Calculated properties

Within GGA-PBEsol, Au substituting for In in corundum-type In2O3 (R-3c) (6.25% Au) is found to have a calculated gap between filled and empty levels of 0.000 eV.
Within r²SCAN, AgCu$_6$ (I4/mmm) is found to have a lattice constant a of 2.655 Å and a lattice constant c of 24.47 Å.
Pt on the B site (Pt$_{\mathrm{B}}$) in wurtzite boron monophosphide (P6$_3$mc) (site fraction 1/36) was studied in r²SCAN, where its lattice constant a equals 3.201 Å, its lattice constant c equals 5.350 Å, its mean distance from the doped site to its 4 nearest neighbours equals 2.217 Å and its change in volume per atom equals 1.686 %.
Within r²SCAN, Co substituting for Ir (8-fold site) in Ir2PtNiAl4 (P4mm) (1 in 8) is found to have a lattice constant a of 2.938 Å, a lattice constant c of 12.18 Å, a mean distance from the doped site to its 8 nearest neighbours of 2.532 Å and a change in volume per atom of -0.905 %.
Within MACE-MPA-0 (machine-learned potential), InAuAs2 (C2/m) (remark: without LO-TO splitting) is found to have a highest zone-center phonon of 203 cm⁻¹.
Sn on the Al site (Sn$_{\mathrm{Al}}$) in SrScPd$_2$Al (I$\bar{4}$m2) (site fraction 1/5) was studied in HSE, where its substitution energy equals -0.15 eV.
Within r²SCAN, In$_3$Ga$_2$As$_4$Sb(010) (Cm) (t$_{film}$ = 4.2 Å) is found to have an electron affinity of 3.54 eV.
CdZn$_3$S$_2$Se$_2$ (Amm2) was studied in r²SCAN, where its formation energy equals -0.85 eV per atom.
Within r²SCAN, a neutral Mo-on-Cr antisite in NbMoCr4 (F-43m) (24-atom cell) is found to have a mean outward shift of the defect site's first shell of neighbours of 0.068 Å and a largest shift of a host atom of 0.072 Å.
Fr$_2$MoOCl$_5$ (I4mm) was studied in r²SCAN+D3(BJ)-ATM, where its electron effective mass equals 2.40 electron masses.
Within GGA-PBEsol, TiMoN(100) (P4/nmm) (t$_{film}$ = 6.1 Å) is found to have a surface energy of 2.96 J/m².
Within GGA-PBEsol, Al substituting for Si (site 2 of 4) in TiNi3Si8 (C2/m) (1 in 24) is found to have a density of states within about 0.4 eV of the Fermi level of 0.368 states/eV per atom.
Within DFT-LDA, Ga$_3$AlN$_2$P$_2$(11$\bar{2}$0) (R3m) (t$_{film}$ = 7.0 Å) (remark: doubtful: it includes the strain energy of another functional's geometry) is found to have a surface energy of 0.72 J/m².
Within r²SCAN+rVV10, Cl on the S site (Cl$_{\mathrm{S}}$) in In$_6$Se$_5$S (P3m1) (site fraction 1/4) is found to have a substitution energy of 0.71 eV.
NpPd$_2$Si$_2$(100) (I4/mmm) (t$_{film}$ = 4.0 Å) was studied in GGA-PBEsol (remark: not the ground state), where its surface energy equals 1.75 J/m².
YPd2Al3 (P6/mmm) was studied in HSE, where its density of states within about 0.4 eV of the Fermi level equals 0.332 states/eV per atom.